Simulation summary

compound; case; theory; remark; result
Sb₂S₃(100) [Pnma] on Ca₃Ti₂O₇(100) [Cmc2₁]; -; r2SCAN+rVV10; -; "separation work 0.45 J/m2; d_min (film–substrate) 2.06 Å; interface dipole 1.71 eV"
Bi(011̄2) [R3̄m] on ZrSiO₄(110) [I4₁/amd]; -; r2SCAN+rVV10; this method failed a lab check: work of separation; separation work 0.33 J/m2
RuAl(100) [Pm3̄m] on Sr₂Nb₂O₇(010) [Cmc2₁]; -; r2SCAN+rVV10; -; "d_min (film–substrate) 1.80 Å; interface dipole -0.45 eV"
Al₂O₃(0001) [R3̄c] on NiAl(111) [Pm3̄m], which rearranged; -; r2SCAN+rVV10; this method missed its lab check; "bulk static dielectric constant of the film material along the film normal 11.2; ion-clamped dielectric constant of the film's bulk crystal perpendicular to the film plane 3.08"
Sc in place of W at the interface of WSi2(110) on Si(001); 1.12×10¹⁴ per cm²; r²SCAN; "another sort of site lies lower; a lone dopant may differ; an idealized interface; this method failed its lab check"; "ΔE (interstitial in Si bulk minus main interface site) 2.24 eV; E(interstitial at interface) − E(main interface site) -1.37 eV; energy at the W site in the second atomic layer of WSi₂ relative to the main interface site 0.00 eV; relative energy (W site in bulk-like WSi₂ vs. main interface site) 0.78 eV"
HoRh(100) [Pm3̄m] on LaAlO₃(100) [Pm3̄m]; -; r2SCAN+rVV10; this method failed a lab check: work of separation; separation work 2.16 J/m2
Al(111)/zircon-structured ScPO₄(100); -; r2SCAN+rVV10 with HSE06 band edges; -; n-SBH 1.58 eV
HfOs in contact with InGaP₂(001); -; r²SCAN; -; areal energy density of the interface 0.59 J/m2
Ag₂O₃(110) [Fdd2] deposited on CaAgAs(101̄0) [P6̄2m]; -; r2SCAN+rVV10 with HSE06 band edges; -; VBM of Ag₂O₃ relative to CaAgAs -1.87 eV
P-4m2 AlInAs2(112) [zincblende (110)] on F-43m LiZnN(110); -; r2SCAN+rVV10; -; "separation work 1.09 J/m2; d_min (film–substrate) 1.87 Å; interface dipole 1.30 eV"
a-HfSiO₄/crystalline HfMo interface, with 7 O/nm² at the interface; -; r²SCAN; a learned potential made the glass; "workfunction of the detached gate metal 3.893 eV; unrelaxed interfacial separation energy per unit area 1.775 J/m2"
KₓNa₁₋ₓTaO₃ (x = 0.5)/K₀.₅Ag₀.₅Ta₀.₂₅Nb₀.₇₅O₃ interface, coherently strained to (001)-oriented K₀.₅Na₀.₅TaO₃; -; a dielectric-dependent hybrid + SOC; -; "VBM of K₀.₅Na₀.₅TaO₃ relative to K₀.₅Ag₀.₅Ta₀.₂₅Nb₀.₇₅O₃ -0.459 eV; theoretical energy gap of K₀.₅Na₀.₅TaO₃ 3.946 eV; theoretical energy gap of K₀.₅Ag₀.₅Ta₀.₂₅Nb₀.₇₅O₃ 2.807 eV"